Simulation summary

the gas-phase protolysis MoOCl3 + N2H4 → MoO(NH2NH)Cl2 + HCl; r2SCAN-D4//ωB97X-D3(BJ) (remark: the same calculation in ωB97M-V missed its lab check on transition metals' reaction enthalpies); reaction enthalpy at 298 K -26.7 kJ/mol
gas-phase reaction Hf(NH2)I3 + NH3 → Hf(NH2)2I2 + HI; ωB97M-V//ωB97X-D3(BJ) (remark: this method missed its lab check on transition metals' reaction enthalpies); reaction enthalpy at 298 K 60.6 kJ/mol; Gibbs energy of reaction at 100 °C and 1 bar 63.1 kJ/mol; Gibbs energy of reaction at 200 °C and 1 bar 63.0 kJ/mol; Gibbs energy of reaction at 300 °C and 1 bar 62.6 kJ/mol; Gibbs energy of reaction at 400 °C and 1 bar 61.9 kJ/mol
protolytic cleavage of a ligand from WBr5 by (CH3)2NNH2 yielding W(CH3N(CH3)NH)Br4 and HBr in the gas phase; PW6B95-D3(BJ)//ωB97X-D3(BJ) (remark: the same calculation in ωB97M-V missed its lab check on transition metals' reaction enthalpies; strong spin-orbit coupling is left out); reaction enthalpy at 298 K -56.0 kJ/mol
exchange reaction SiH2F2(g) + BH3(g) → SiH3F(g) + BH2F(g); ωB97M-V//ωB97X-D3(BJ) (remark: not checked against measurements); reaction enthalpy at 298 K 1.6 kJ/mol; Gibbs energy of reaction at 100 °C and 1 bar -2.2 kJ/mol; Gibbs energy of reaction at 200 °C and 1 bar -3.0 kJ/mol; Gibbs energy of reaction at 300 °C and 1 bar -3.8 kJ/mol; Gibbs energy of reaction at 400 °C and 1 bar -4.5 kJ/mol
gas-phase reaction MoO2Br2 + CH3CH2OH → MoO2(CH3CH2O)Br + HBr; PBE0-D3(BJ)//ωB97X-D3(BJ) (remark: the same calculation in ωB97M-V missed its lab check on transition metals' reaction enthalpies); reaction enthalpy at 298 K 8.0 kJ/mol
gas-phase reaction Al(CH3CH(CH3)O)(CH3)Cl + HCl → Al(CH3CH(CH3)O)Cl2 + CH4; ωB97M-V//ωB97X-D3(BJ); reaction enthalpy at 298 K -141.6 kJ/mol; Gibbs energy of reaction at 100 °C and 1 bar -137.3 kJ/mol; Gibbs energy of reaction at 200 °C and 1 bar -136.1 kJ/mol; Gibbs energy of reaction at 300 °C and 1 bar -134.8 kJ/mol; Gibbs energy of reaction at 400 °C and 1 bar -133.3 kJ/mol
gas-phase protolysis Sc(N(CH3)2)3 + HBr → Sc(N(CH3)2)2Br + HN(CH3)2; ωB97M-V//ωB97X-D3(BJ) (remark: this method missed its lab check on transition metals' reaction enthalpies); reaction enthalpy at 298 K -132.3 kJ/mol; Gibbs energy of reaction at 100 °C and 1 bar -142.5 kJ/mol; Gibbs energy of reaction at 200 °C and 1 bar -145.4 kJ/mol; Gibbs energy of reaction at 300 °C and 1 bar -148.1 kJ/mol; Gibbs energy of reaction at 400 °C and 1 bar -150.6 kJ/mol
exchange reaction CrO2Cl2(g) + AlH(CH3)2(g) → CrH(O)2Cl(g) + Al(CH3)2Cl(g); CCSD(T)//ωB97X-D3(BJ) (remark: not checked against measurements; a species has a lower, rearranged form); reaction enthalpy at 298 K -90.0 kJ/mol
gas-phase reaction SiH(CH3)3 + CH3SH → SiH(CH3)2(SCH3) + CH4; PBE0-D3(BJ)//ωB97X-D3(BJ); reaction enthalpy at 298 K -65.3 kJ/mol
gas-phase reaction CH2CCHNH2 → CHCCHNH + H2; PBE0-D3(BJ) (remark: not checked against measurements); reaction enthalpy at 298 K 150.6 kJ/mol; reaction entropy at 298 K and 1 bar 114 J/(mol K)
the gas-phase protolysis Rh(EtCp)(CO)2 + HCl → RhCl(CO)2 + EtCpH, EtCpH: 1-ethylcyclopentadiene; r2SCAN-D4//ωB97X-D3(BJ) (remark: the same calculation in ωB97M-V missed its lab check on transition metals' reaction enthalpies); reaction enthalpy at 298 K 99.6 kJ/mol
the gas-phase insertion WOCl4 + GeH2 → WO(GeH2Cl)Cl3; r2SCAN-D4//ωB97X-D3(BJ) (remark: the same calculation in ωB97M-V missed its lab check on transition metals' reaction enthalpies); reaction enthalpy at 298 K -178.8 kJ/mol
gas-phase reaction HfI4 + cyclo[OSiH2OSiH2OSiH2OSiH2] → Hf(OSiH2OSiH2OSiH2OSiH2I)I3, second reactant: a molecular model of a siloxane ring of four Si; surface modeled: silica; ωB97M-V//ωB97X-D3(BJ) (remark: not checked against measurements; the new group bends back onto the metal, which a surface may not allow); reaction enthalpy at 298 K -34.0 kJ/mol; Gibbs energy of reaction at 100 °C and 1 bar 34.5 kJ/mol; Gibbs energy of reaction at 200 °C and 1 bar 52.8 kJ/mol; Gibbs energy of reaction at 300 °C and 1 bar 70.9 kJ/mol; Gibbs energy of reaction at 400 °C and 1 bar 88.7 kJ/mol
exchange reaction Ir(CH2CHCH2)(CO)3(g) + Zn(C2H5)2(g) → Ir(C2H5)(CO)3(g) + Zn(CH2CHCH2)(C2H5)(g); ωB97M-V//ωB97X-D3(BJ) (remark: not checked against measurements); reaction enthalpy at 298 K 53.0 kJ/mol; Gibbs energy of reaction at 100 °C and 1 bar 39.4 kJ/mol; Gibbs energy of reaction at 200 °C and 1 bar 36.2 kJ/mol; Gibbs energy of reaction at 300 °C and 1 bar 33.1 kJ/mol; Gibbs energy of reaction at 400 °C and 1 bar 30.2 kJ/mol
gas-phase reaction Al(CH3CH(CH3)O)(CH3)2 + CH3SH → Al(CH3CH(CH3)O)(CH3S)(CH3) + CH4; CCSD(T)//ωB97X-D3(BJ); reaction enthalpy at 298 K -107.1 kJ/mol
the gas-phase abstraction Ru(C2H5)Cp(CO)2 + O → Ru(CH3CH)Cp(CO)2 + OH; PW6B95-D3(BJ)//ωB97X-D3(BJ) (remark: the same calculation in ωB97M-V missed its lab check on transition metals' reaction enthalpies); reaction enthalpy at 298 K -26.7 kJ/mol
gas-phase silylation Sc(acac)3 + SiH4 → Sc(SiH3)(acac)2 + Hacac, Hacac: acetylacetone (enol), acac: acetylacetonate; PW6B95-D3(BJ)//ωB97X-D3(BJ) (remark: not checked against measurements); reaction enthalpy at 298 K 238.7 kJ/mol
gas-phase reaction HfI4 + CH3CH2OH → Hf(CH3CH2O)I3 + HI; CCSD(T)//ωB97X-D3(BJ) (remark: the same calculation in ωB97M-V missed its lab check on transition metals' reaction enthalpies); reaction enthalpy at 298 K -27.5 kJ/mol
gas-phase reaction Al(CH3CH(CH3)O)(CH3)2 + CH3OH → Al(CH3CH(CH3)O)(CH3O)(CH3) + CH4; r2SCAN-D4//ωB97X-D3(BJ); reaction enthalpy at 298 K -141.4 kJ/mol
exchange reaction SiH2(CH3)2(g) + BH3(g) → SiH3CH3(g) + BH2CH3(g); PBE0-D3(BJ)//ωB97X-D3(BJ) (remark: not checked against measurements); reaction enthalpy at 298 K -15.5 kJ/mol
gas-phase ligand exchange AlH(CH3)2 + Si(CH3)3(N(CH3)2) → Al(N(CH3)2)(CH3)2 + SiH(CH3)3; CCSD(T)//ωB97X-D3(BJ) (remark: not checked against measurements); reaction enthalpy at 298 K -41.5 kJ/mol
gas-phase protolysis Pt(CH3)Cp(OH)2 + H2O → PtCp(OH)3 + CH4; ωB97M-V//ωB97X-D3(BJ) (remark: this method missed its lab check on transition metals' reaction enthalpies); reaction enthalpy at 298 K 30.6 kJ/mol; Gibbs energy of reaction at 100 °C and 1 bar 37.7 kJ/mol; Gibbs energy of reaction at 200 °C and 1 bar 39.4 kJ/mol; Gibbs energy of reaction at 300 °C and 1 bar 41.3 kJ/mol; Gibbs energy of reaction at 400 °C and 1 bar 43.2 kJ/mol
gas-phase oxidative addition Rh(MeCp) + SiH4 → RhH(MeCp)(SiH3); PW6B95-D3(BJ)//ωB97X-D3(BJ) (remark: the same calculation in ωB97M-V missed its lab check on transition metals' reaction enthalpies; a species has a lower isomer); reaction enthalpy at 298 K -162.0 kJ/mol
gas-phase protolysis TiCpCl2F + HF → TiCpClF2 + HCl; CCSD(T)//ωB97X-D3(BJ) (remark: the same calculation in ωB97M-V missed its lab check on transition metals' reaction enthalpies); reaction enthalpy at 298 K -10.3 kJ/mol